Simulation summary

Within DD-r2SCAN, Si on Y's site in cubic Y2O3 [Ia-3] (in its lowest form at each charge) (remark: not checked against measurements) is found to have a relaxation volume in charge state +2 with the Fermi level at the valence band maximum of -9.9 Å^3 and a ΔV_rel (q = +2, E_F = E_C) of -0.6 Å^3. Within r2SCAN meta-GGA, the P-P pair (P_C–P_Si) in 4H-silicon carbide (in its lowest form at each charge) (remark: not checked against measurements) is found to have a relaxation volume ΔV_rel of the 0 charge state of 11.1 Å^3, a formation energy sensitivity to equibiaxial tensile strain in the (001) plane for the defect with charge 0, ∂E_form/∂ε of -301 meV/%, a rate of change of the formation energy with uniaxial-stress tensile strain along [100], q = 0, lowest value over orientations of -138 meV/% and a strain derivative of the defect formation energy for uniaxial stress along [100] (tensile strain positive), charge state 0, maximum over defect orientations of -84 meV/%. An In-vacancy complex (In_Cu–v_Cu) in copper (Cu) (in the lowest form on its migration path) was studied in r2SCAN meta-GGA (remark: the same calculation in PBEsol missed its lab check), where its relaxation volume ΔV_rel equals 5.2 Å^3. Within HSE06 hybrid DFT, F on O's site next to interstitial H in monoclinic HfO2 [P21/c] (in its lowest form at each charge) (remark: not checked against measurements) is found to have a relaxation volume in charge state -2 with the Fermi level at the valence band maximum of 5.4 Å^3, a ΔV_rel (q = -2, E_F = E_C) of 5.3 Å^3, a change in formation energy per unit tensile biaxial strain in the (001) plane for charge state -2 with the Fermi level at the valence band maximum of -217 meV/% and a first derivative of the defect formation energy with respect to tensile strain, [100] uniaxial stress, q = -2, Fermi level pinned at the top of the valence band of -126 meV/%. The H-H pair (H_i–H_i) in alpha-quartz germania (in its lowest form at each charge) was studied in DD-r2SCAN (remark: the pair may not be bound; not checked against measurements), where its relaxation volume in charge state +2 with the Fermi level at the valence band maximum equals -2.3 Å^3, its ΔV_rel (q = +2, E_F = E_C) equals 12.8 Å^3, its change in formation energy per unit tensile biaxial strain in the (001) plane for charge state +2 with the Fermi level at the valence band maximum equals 30 meV/%, its minimum ∂E_form/∂ε over orientations, uniaxial tension along [100] with lateral relaxation, charge state +2, Fermi level at E_v equals -2 meV/% and its formation energy change per unit tensile strain under [100] uniaxial stress, highest value over orientations, q = +2, E_F at the valence band maximum equals 35 meV/%. Within DD-r2SCAN, As on N's site next to a vacancy of N in wurtzite GaN [P63mc] (in its lowest form at each charge) (remark: not checked against measurements) is found to have a relaxation volume in charge state +1 with the Fermi level at the valence band maximum of 15.9 Å^3, a ΔV_rel (q = +1, E_F = E_C) of 21.9 Å^3, a change in formation energy per unit tensile biaxial strain in the (001) plane for charge state +1 with the Fermi level at the valence band maximum of -288 meV/%, a minimum ∂E_form/∂ε over orientations, uniaxial tension along [100] with lateral relaxation, charge state +1, Fermi level at E_v of -134 meV/% and a formation energy change per unit tensile strain under [100] uniaxial stress, highest value over orientations, q = +1, E_F at the valence band maximum of -56 meV/%. A substitutional Ti impurity at the Al site (Ti_Al) in B2 ruthenium aluminide [Pm-3m, No. 221] was studied in DFT (PBEsol) (remark: not checked against measurements), where its relaxation volume ΔV_rel equals 1.9 Å^3, its biaxial strain coefficient of the formation energy, (001) plane, tensile strain positive equals -28 meV/% and its strain derivative of the defect formation energy under uniaxial tension along [100] equals -9 meV/%. Within RPBE, an In-vacancy complex (In_Mo–v_Mo) in molybdenum (Mo) (in the lowest form on its migration path) (remark: the same calculation in PBEsol missed its lab check) is found to have a relaxation volume ΔV_rel of -1.5 Å^3.